Computed values

With RPBE//rev-vdW-DF2, we obtain for MoO2(NH3)Br* → MoO2(NH3)* + Br* on the Mo/N-terminated β-Mo2N(001) surface (remark: the barrier may be too low, as DFT didn't follow the whole path) an Ea from the adsorbed reactant of 0.36 eV. Calculations on 2H-MoSe2 (P63/mmc) with Ta on 4.17% of the Mo sites (6.7×10²⁰ cm⁻³) (bulk layered crystal, periodic array of neutral dopants, at the undoped r2SCAN+rVV10 lattice, no spin-orbit coupling) with LAK on r²SCAN+rVV10 geometries (remark: not checked against measurements) yield a Fermi level penetration into the valence band (rigid bands of the pure host, same hole density) of 0.292 eV and a g(EF) of the undoped host in the rigid-band model at equal hole concentration of 3.9e+21 per eV per cm³. Calculations on an O atom (neighbours Zn at 1.89 Å (which has 4 O), Zn at 1.91 Å (4 O), In at 2.11 Å (6 O)) in amorphous InGaZnO4 (defect-free, quenched sample 4, 1 eV broadening, energy scale calibrated to ZnO's measured peak) with r²SCAN with a full core hole (remark: such values missed their lab check; a learned potential made the glass) yield an O K-edge XANES onset energy at σ = 0.25 Mb of 531.54 eV, a normalized first moment of the O K-edge XAS spectrum over 528–548 eV of 538.20 eV, a X-ray absorption peak energy Ep (O K edge, 1st of 3 peaks) of 535.9 eV, an energy position of oxygen K-edge XANES peak 2 of 3 of 539.1 eV and an energy of the 3rd of 3 peaks in the O K-edge XAS spectrum of 544.2 eV. With B2GP-PLYP-D3(BJ)//ωB97X-D3(BJ), we obtain for the electron-induced ion-pair dissociation of gaseous Mn(CO)2 into CO⁺ and Mn(CO)⁻ (remark: not checked against measurements; spin-contaminated) a thermodynamic threshold energy at 0 K of 14.54 eV. With r²SCAN + Landauer transport, we obtain for the asymmetric (1 -3 10)/(1 -1 -6) GB with 68° misorientation in Os2Al3-type Ru2Al3 (remark: this method missed its lab check on pure metals' clean boundaries; a lower structure may exist; a form of nearly equal energy has another resistance) an areal resistance of 2.80 fΩ m², a mean probability of electron backscattering into the (1 -3 10) grain for incidence from that grain of 55.7 %, a mean probability of electron backscattering into the (1 -1 -6) grain for incidence from that grain of 54.8 % and a Landauer G/A of 0.1975 ×10¹⁵ S/m². With r²SCAN+rVV10, we obtain for monoclinic (P21/c) HfO2 in which Ce takes 12.5% of the metal sites by successively filling neighbouring metal planes normal to the a axis of the polar structure (Hf28Ce4O64 supercell, cell shape and volume relaxed to zero stress) (remark: not checked against measurements) a Hill bulk modulus, BH of 168 GPa and an isotropic aggregate shear modulus, (GV + GR)/2 of 94 GPa. With r²SCAN-D4//ωB97X-D3(BJ), we obtain for the gas-phase dissociative electron attachment e⁻ + CoH2Cl → CoH2 + Cl⁻ (remark: not checked against measurements; a ground state's spin is unsure; a species has a lower, rearranged form) a thermodynamic threshold energy at 0 K of -0.71 eV. With LAK on r²SCAN geometries, we obtain for a Zn atom (bonded to 4 O; 3.18 Å from the defect) at interstitial H (charge -1; as H on metal; nearest metals Zn at 1.7 Å, In at 1.9 Å, Ga at 2.4 Å, Zn at 3.2 Å and In at 3.3 Å) in amorphous oxide with a metal composition of In:Ga:Zn = 3:1:2 (remark: such values missed their lab check; a learned potential made the glass; usually not the lowest form at this charge) a C_Q(⁶⁷Zn) of 25.0 MHz.